{"formula": "silicon dangling bond with two Si neighbors and one O neighbor, near the interface of an Al2O3/SiO2 bilayer on Si(001)", "case": "bottom interface Si(001)/SiO2, no. 4, 0.5 Å on the Si side", "xc": "r2SCAN meta-GGA", "remark": "one site in one model; the same calculation in HSE06 failed its lab check", "transition level above valence band of Si (+1/0) [eV]": 0.14}
{"formula": "O vacancy near an interface of the Hf0.5Zr0.5O2/SiO2/Si(001) stack", "case": "0.1 Å into the amorphous Hf0.5Zr0.5O2 from interface 3, the second interface of SiO2 with Hf0.5Zr0.5O2, at a site bonded to 1 Si + 1 Zr", "xc": "r2SCAN meta-GGA", "remark": "one site in one model; one charge is only metastable; the same calculation in HSE06 missed its lab check", "transition level above valence band of Si (+1/0) [eV]": -1.29}
{"formula": "Si(110) topped by SiO2 and then HfO2", "case": "Si dangling bond (backed by three Si, a centre of the Pb family) near the interface, top interface SiO2/Si(110), no. 1, 0.8 Å on the Si side", "xc": "r2SCAN meta-GGA", "remark": "one site in one model; the same calculation in HSE06 failed its lab check", "transition level above valence band of Si (0/-1) [eV]": 0.66}
{"formula": "vacant O site near the junction of SiO2 with the (111) surface of Si", "case": "d = 3.8 Å from interface 2 into a-SiO2, local coordination 2 × Si", "xc": "HSE06 hybrid DFT", "remark": "one site in one model; one charge is only metastable; this method missed its lab check", "transition level above valence band of Si (+2/0) [eV]": -0.62, "transition level below conduction band of Si (+2/0) [eV]": 1.75, "transition level above valence band of amorphous SiO2 (+2/0) [eV]": 2.98, "transition level below conduction band of amorphous SiO2 (+2/0) [eV]": 4.50, "transition level above valence band of Si (+1/0) [eV]": -1.55, "transition level below conduction band of Si (+1/0) [eV]": 2.68}
{"formula": "vacant N site near the junction of Si3N4 with the (111) surface of Si", "case": "d = 3.6 Å from interface 2 into a-Si3N4, local coordination 3 × Si", "xc": "TASK", "remark": "one site in one model; one charge is only metastable; includes a wider rearrangement of the stack; the carrier is trapped on other atoms nearby; its rebonding leaves an atom further out short of a bond; not converged with the cell's size; the same calculation in HSE06 missed its lab check", "transition level above valence band of Si (+2/+1) [eV]": -1.05}
{"formula": "dangling bond on a silicon atom with two nitrogen and one oxygen nearest neighbors, in the vicinity of the Si4O5N2/Si(001) interface", "case": "at a depth of 1.9 Å in amorphous Si4O5N2 from interface 1", "xc": "HSE06 hybrid DFT", "remark": "one site in one model; one charge is only metastable; this method missed its lab check", "transition level above valence band of Si (0/-1) [eV]": 1.59}
{"formula": "vacant O site near the junction of Al2O3 with the (001) surface of Si", "case": "Al2O3 on the top face of Si(001), site bonded to 3 Al in the amorphous Al2O3, 6.7 Å from interface 1", "xc": "TASK", "remark": "one site in one model; includes a wider rearrangement of the stack; not converged with the cell's size; a lower structure may be missing; the same calculation in HSE06 missed its lab check", "transition level above valence band of Si (+2/0) [eV]": 0.45}
{"formula": "Si dangling bond (backed by two Si and one O) with P in place of the Si near the interface of HfO2 on Si(001)", "case": "top interface HfO2/Si(001), no. 1, 0.5 Å on the Si side", "xc": "HSE06 hybrid DFT", "remark": "one site in one model; this method missed its lab check", "transition level above valence band of Si (0/-2) [eV]": 1.03}